Simulation summary

Calculations on a cluster of 3 Rh atoms on a single layer of 1T-SnS2 (lowest-energy geometry found, no chemical reaction with the support) with r2SCAN+rVV10 (remark: this method missed its lab check; rests on an intact structure that is metastable against reacting with the surface; the flat form isn't level) yield a cluster binding energy per atom vs. separated adatoms on the surface (positive = bound) of -0.50 eV, a binding energy of one atom to the rest of the adsorbed cluster, relative to an isolated adatom (positive if bound) of -0.40 eV, an excess energy per atom relative to the bulk metal of 1.65 eV and a per-atom atomization energy of the supported cluster, to free atoms and the bare surface of 4.14 eV.

Calculations on a supported Sn_4 cluster on bare TiN(111), Ti-terminated (lowest-energy geometry found, no chemical reaction with the support) with r2SCAN+rVV10 (remark: this method missed its lab check; the program warned about an electronic state; the slab's magnetism may be an artefact) yield a cluster binding energy per atom vs. separated adatoms on the surface (positive = bound) of 0.18 eV, a binding energy of one atom to the rest of the adsorbed cluster, relative to an isolated adatom (positive if bound) of 0.26 eV, a per-atom atomization energy of the supported cluster, to free atoms and the bare surface of 4.71 eV and a dissociation energy into adsorbed 2-atom and 2-atom clusters of 0.07 eV.

With r2SCAN+rVV10, we obtain for a 2-atom Al cluster on Si(100)-(2×1):H with one H on each dimer atom (lowest-energy configuration found, surface reaction allowed) (remark: this method missed its lab check; it reacts with the surface, and a lower structure may well be missing) a cluster binding energy per atom vs. separated adatoms on the surface (positive = bound) of 0.81 eV, an excess energy per atom relative to the bulk metal of 1.69 eV and a per-atom atomization energy of the supported cluster, to free atoms and the bare surface of 2.05 eV.

With rev-vdW-DF2, we obtain for In_6 on graphene (lowest-energy geometry found, no chemical reaction with the support) (remark: the same calculation in r2SCAN+rVV10 missed its lab check) a cluster binding energy per atom vs. separated adatoms on the surface (positive = bound) of 0.72 eV, a binding energy of one atom to the rest of the adsorbed cluster, relative to an isolated adatom (positive if bound) of 1.41 eV, a per-atom atomization energy of the supported cluster, to free atoms and the bare surface of 1.62 eV, a dissociation energy into adsorbed 4-atom and 2-atom clusters of 1.98 eV and a dissociation energy into adsorbed 3-atom and 3-atom clusters of 2.60 eV.

Calculations on Ag_6 cluster adsorbed on a freestanding MoS2 monolayer with a top-side S vacancy concentration of 1/16 (lowest-energy geometry found, no chemical reaction with the support) with r2SCAN+rVV10 (remark: this method missed its lab check; each separated part has a vacancy of its own) yield a cluster binding energy per atom vs. separated adatoms on the surface (positive = bound) of -0.50 eV, a binding energy of one atom to the rest of the adsorbed cluster, relative to an isolated adatom (positive if bound) of -0.28 eV, a dissociation energy into adsorbed 4-atom and 2-atom clusters of 0.34 eV and a dissociation energy into adsorbed 3-atom and 3-atom clusters of -0.12 eV.

With rev-vdW-DF2, we obtain for SiO2(101)-supported Cu_2 (α-cristobalite phase, 2.4 –OSiMe3 and 2.4 –OH per nm² of surface) (lowest-energy geometry found, no chemical reaction with the support) (remark: the same calculation in r2SCAN+rVV10 missed its lab check; an atom lies within the surface; may include a change of the surface itself) a cluster binding energy per atom vs. separated adatoms on the surface (positive = bound) of 1.21 eV and a binding energy of one atom to the rest of the adsorbed cluster, relative to an isolated adatom (positive if bound) of 2.42 eV.

Calculations on Co_2 cluster on an h-BN monolayer (lowest-energy geometry found, no chemical reaction with the support) with r2SCAN+rVV10 (remark: this method missed its lab check) yield a cluster binding energy per atom vs. separated adatoms on the surface (positive = bound) of 0.85 eV, a binding energy of one atom to the rest of the adsorbed cluster, relative to an isolated adatom (positive if bound) of 1.70 eV and a per-atom atomization energy of the supported cluster, to free atoms and the bare surface of 1.60 eV.

With r2SCAN+rVV10, we obtain for a 3-atom Cu cluster on bare MgO(100) (lowest form found, unreacted with the surface) (remark: this method missed its lab check) a cluster binding energy per atom vs. separated adatoms on the surface (positive = bound) of 0.83 eV, a binding energy of one atom to the rest of the adsorbed cluster, relative to an isolated adatom (positive if bound) of 1.15 eV, an excess energy per atom relative to the bulk metal of 1.94 eV and a per-atom atomization energy of the supported cluster, to free atoms and the bare surface of 2.19 eV.